Calculated properties

compound  system  method  remark  result
the reaction CCHCHCHCCHCHC* → CHCHCHC* + CCHCHC* on Rh(111) precovered with 6.0 O per nm²  1.01 nm² cell  r²SCAN+rVV10//rev-vdW-DF2  not checked against measurements; the layer rearranges into a higher form than its reference, and a lower one may exist; the slab's lower magnetic state isn't used  reaction energy with each species adsorbed separately 0.36 eV
H-saturated 3C-SiC(001) (2×1) surface  reaction H(g) + H* → H2(g) (abstraction by a radical) at a surface Si atom, surface cell area 1.52 nm²  HSE06-D3(BJ)//r²SCAN+rVV10  not checked against measurements  reaction energy after desorption of the gaseous product, relative to the separated reactants -0.75 eV; reaction energy excluding product desorption (separated reactants to adsorbed products) -0.81 eV; energy of desorption of the gaseous product 0.06 eV
clean GaP(110)  etch step (*P)2(*PH)GaF → the surface without it + GaF(g) (GaF leaving; once the site has reacted with 1 HF), surface unit cell of 1.25 nm²  r²SCAN+rVV10  not checked against measurements  energy of reaction with the products at infinite separation 3.17 eV; ΔE<sub>des</sub> of the gaseous product 1.18 eV
the reaction CH3CH2I* → C2H5* + I* on Ru(0001) precovered with 2.9 CH2CHCH2 per nm²  1.02 nm² cell  optB88-vdW//rev-vdW-DF2  not checked against measurements  reaction energy with each species adsorbed separately -1.50 eV
reaction Al(acac)* → Al* + acac* on Al/Cu-terminated θ-CuAl2(101)  acac: acetylacetonate  optB88-vdW//rev-vdW-DF2  this method puts whole depositions too far uphill  reaction energy with each species adsorbed separately 0.15 eV
AlHI<sub>2</sub>(ads) → AlHI(ads) + I(ads) on Al-terminated Ni<sub>2</sub>Al<sub>3</sub>(10-11)  -  optB88-vdW//rev-vdW-DF2  this method puts whole depositions too far uphill  reaction energy with each species adsorbed separately -0.08 eV
amorphous phase of Nb<sub>2</sub>O<sub>5</sub>  reaction Nb-O + CH3OH → Nb-OCH3 + H-O of one molecule with one Nb-O bond, average of 3 typical bonds  r²SCAN on r²SCAN+rVV10 geometries  the same calculation in r2SCAN+rVV10 missed its lab check on reaction energies; a learned potential made the glass; the search is unsure in glasses with a metal; at some sites the attacked bond doesn't fully break; the search may have missed a lower form; at some sites it includes a lasting rearrangement of the glass  Δ<sub>r</sub>E relative to the infinitely separated molecule and glass, negative if exoergic 0.71 eV
MoBr<sub>4</sub>* + Si* → MoBr<sub>3</sub>* + SiBr* on Mo<sub>3</sub>Si(110) (Si termination, precovered with 17.7 Si per nm²)  1.35 nm² surface supercell  RPBE//rev-vdW-DF2  this method puts whole depositions too far uphill; the surface itself rearranges; an adsorbed state may be short-lived; the search may have missed a lower arrangement of the layer  reaction energy with each species adsorbed separately -1.56 eV
the reaction cyclo[CCCHCHCHCH]* → cyclo[CCCCHCHCH]* + H* on Si/Ti-terminated C54-TiSi2(131) (axes a < b < c)  -  rev-vdW-DF2  not checked against measurements  reaction energy with each species adsorbed separately 0.73 eV
decomposition of NH<sub>3</sub>* to NH<sub>2</sub>* + H* over Al/Co-terminated CoAl(110) in the presence of coadsorbed AlCl (6.6 nm⁻²)  0.91 nm² surface supercell  optB88-vdW//rev-vdW-DF2  not checked against measurements  reaction energy with each species adsorbed separately -0.15 eV
Ir(cod)* ⟶ Ir(cyclo[CCH<sub>2</sub>CH<sub>2</sub>CHCHCH<sub>2</sub>CH<sub>2</sub>CH])* + H* over iridium(100)  cod: 1,5-cyclooctadiene  rev-vdW-DF2  this method puts whole depositions too far uphill  reaction energy with each species adsorbed separately -0.24 eV
reaction Ru(tmm)(CO)3* → Ru(CO)3* + tmm* on Al/Ru-terminated RuAl(110)  tmm: trimethylenemethane  rev-vdW-DF2  this method puts whole depositions too far uphill; a pose with a barely broken bond is lower  reaction energy with each species adsorbed separately -1.09 eV
non-crystalline SiO<sub>2</sub> bearing 4.1 surface OH groups per nm²  reaction O-H* + O-Y(OH)2* → (O)2Y(OH)* + H2O (condensation; following O-H* + YCp3 → O-Y(C5H5)2* + CpH and then O-Y(C5H5)2* + H2O → O-Y(C5H5)(OH)* + CpH and then O-Y(C5H5)(OH)* + H2O → O-Y(OH)2* + CpH; the grafted Y is bonded to two O and one OH of the surface), 1.45 nm² surface cell  RPBE//r²SCAN+rVV10  not checked against measurements; a surface group had already gained or lost an atom, unlike in the equation; may be largely strain; one patch of a glass that a learned potential made; the starting fragment isn't quite the equation's  energy of the separated products relative to the initial state 0.67 eV; E<sub>adsorbed</sub> products − E<sub>reactants</sub>, before desorption 0.08 eV; volatile by-product desorption energy 0.59 eV
reaction AlH2(Me-amd)* → AlH2* + Me-amd* on Al/Cu-terminated η2-CuAl(001) (axes b < c < a)  Me-amd: N,N'-dimethylacetamidinate  RPBE//rev-vdW-DF2  this method puts whole depositions too far uphill  reaction energy with each species adsorbed separately -0.49 eV
elementary step Co(Me-amd)(ads) → Co(ads) + Me-amd(ads) on Co(0001)  Me-amd: N,N'-dimethylacetamidinate  optB88-vdW//rev-vdW-DF2  this method puts whole depositions too far uphill  reaction energy with each species adsorbed separately 0.03 eV
clean GaN(10-10)  reaction Mg(C5H5)2(g) → MgC5H5* + C5H5* (dissociative adsorption; MgC5H5 goes to the N atom and C5H5 to the Ga atom) at two top atoms that face each other across a trough (bare Ga and bare N), 1.32 nm² cell  HSE06-D3(BJ)//r²SCAN+rVV10  not checked against measurements  E<sub>rxn</sub> (product vs. separated reactants) -2.77 eV
reaction ZrCp2Cl2* + H* → ZrCp2Cl* + HCl* on Al-terminated D023-ZrAl3(110)  -  r²SCAN+rVV10//rev-vdW-DF2  this method puts whole depositions too far uphill  reaction energy with each species adsorbed separately 1.50 eV
H-terminated Si(110) (one H per surface Si atom)  etch step F2(g) → F (on a further H) + F (on a further Si), with the surface's Si-H parted, which frees HF (the first reaction of F2 near the Si-H end group's bond of (*Si)(*SiH)2SiH), 1.25 nm² supercell  HSE06-D3(BJ)//r²SCAN+rVV10  not checked against measurements  energy of reaction (infinitely separated reactants to product) -6.91 eV
reaction [CH3][N]1[SiH]2[N]([CH3])[C]12[CH3]* → cyclo[C(CH3)(NCH3)N(CH3)SiH]* on Ni(111)  -  r²SCAN+rVV10//rev-vdW-DF2  not checked against measurements  reaction energy with each species adsorbed separately 0.85 eV
elementary step SiICH3* → SiCH3* + I* on the Si-terminated (210) surface of HfSi (cell with b < c < a)  -  RPBE//rev-vdW-DF2  not checked against measurements  reaction energy with each species adsorbed separately 0.16 eV
Cl/NH-terminated β-Si<sub>3</sub>N<sub>4</sub>(0001) (6.0 Cl/nm², 6.0 NH/nm²)  etch step (*N)2SiCl2 + HF(g) → (*N)SiCl2F + *NH (HF breaking the Si-N back bond; once the site has reacted with 1 HCl; the site also has a dative bond to *NH2), 1.50 nm² supercell  HSE06-D3(BJ)//r²SCAN+rVV10  not checked against measurements; includes the relief of any strain from the step before; other bonds change too  energy of reaction (infinitely separated reactants to product) -1.68 eV
elementary step PtI<sub>2</sub>* + * → PtI* + I* on Pt(111)  -  RPBE//rev-vdW-DF2  this method puts whole depositions too far uphill  reaction energy with each species adsorbed separately 0.08 eV
Ti(CH<sub>3</sub>CH(CH<sub>3</sub>)OH)(NH<sub>2</sub>)* → Ti(NH<sub>2</sub>)* + CH<sub>3</sub>CH(CH<sub>3</sub>)OH* on the N/Ti-terminated TiN(100) surface  -  r²SCAN+rVV10//rev-vdW-DF2  this method puts whole depositions too far uphill  reaction energy with each species adsorbed separately 0.26 eV
GaF<sub>3</sub>(01-12) (5-fold-coordinated site)  ligand transfer F* + AlCl3 → Cl* + AlFCl2, which hands Cl to a top Ga atom (originally bonded to 5 F), surface unit cell of 2.01 nm²  rev-vdW-DF2//r²SCAN+rVV10  not checked against measurements; the ligand ends on another atom  ΔE<sub>rxn</sub> from the most strongly bound state found to the separated products 2.22 eV
bare β-Mo2N(001)  etch step *NH2 + *NH → *N + NH3(g) (NH3 forming from NH2 and a neighbouring NH; once the site has reacted with 3 HCl), 1.44 nm² cell  rev-vdW-DF2//r²SCAN+rVV10  not checked against measurements; its electronic state is in doubt; other bonds change too; r2SCAN+rVV10's magnetism here may be an artefact; the initial surface may have a lower form; the surface is metastable, as it has a lower form  ΔE<sub>r</sub> to the separated products at the best site found 1.46 eV
the reaction Ta(CH3O)5(NH2)* + H* → Ta(CH3O)4(NH2)* + CH3OH* on N-terminated ε-TaN(10-11)  -  optB88-vdW//rev-vdW-DF2  this method puts whole depositions too far uphill; a bond is so stretched that an adsorbate may be little more than its pieces  reaction energy with each species adsorbed separately -0.19 eV
Si<sub>28</sub>B<sub>24</sub>N<sub>54</sub>C<sub>8</sub>H<sub>10</sub> model of amorphous SiBCN with 8 at.% hydrogen  reaction B-N + CH3OH → B-OCH3 + H-N of one molecule with one B-N bond, one reaction site selected for a low transition state, bond length 1.45 Å, 3 N on the attacked B, 1 H and 2 B on the leaving N, angles to that bond at N of 104° and 118°  rev-vdW-DF2 on r²SCAN+rVV10 geometries  the same calculation in r2SCAN+rVV10 missed its lab check on reaction energies; the glass is a bond-switching model; this glass's gap and easiest reactions may be those of defects; the attacked bond doesn't fully break  Δ<sub>r</sub>E relative to the infinitely separated molecule and glass, negative if exoergic -2.12 eV
CH<sub>3</sub>CHCH(ads) → CH<sub>2</sub>CHCH(ads) + H(ads) on Al-terminated NiAl(100)  -  rev-vdW-DF2  not checked against measurements  reaction energy with each species adsorbed separately -0.44 eV
the reaction Al(CH3)3* + WBr5* → Al(CH3)3Br* + WBr4* on W(110)  -  rev-vdW-DF2  this method puts whole depositions too far uphill; a bond is so stretched that an adsorbate may be little more than its pieces  reaction energy with each species adsorbed separately -1.19 eV
bond cleavage in HCHO* yielding HCO* and H* on the (110) facet of Mo after preadsorption of 2.3 C5H4Et per nm²  1.75 nm² surface supercell  RPBE//rev-vdW-DF2  not checked against measurements  reaction energy with each species adsorbed separately -0.11 eV
Si<sub>2</sub>H<sub>6</sub>* → SiH<sub>3</sub>SiH<sub>2</sub>* + H* on the Ni-terminated δ-Ni<sub>2</sub>Si(100) surface (b < a < c setting) with 5.7 Cl/nm² preadsorbed  1.05 nm² surface supercell  RPBE//rev-vdW-DF2  not checked against measurements; the layer rearranges into a higher form than its reference, and a lower one may exist; it may split as it lands; an adsorbate has partly split  reaction energy with each species adsorbed separately 0.04 eV
amorphous phase of InGaZnO<sub>4</sub>  reaction Zn-O + H2 → Zn-H + H-O of one molecule with one Zn-O bond, at one 1.99 Å bond picked for a low product, with the attacked Zn bonded to 4 O, and the leaving O to 1 Ga, 1 Zn and 1 In at angles of 100° and 116° to the bond  PBE0-D3(BJ) on r²SCAN+rVV10 geometries  the same calculation in r2SCAN+rVV10 missed its lab check on reaction energies; a learned potential made the glass; other bonds change too; the search is unsure in glasses with a metal; reducing the cations instead may be far more favourable; includes a lasting rearrangement of the glass  Δ<sub>r</sub>E relative to the infinitely separated molecule and glass, negative if exoergic -0.36 eV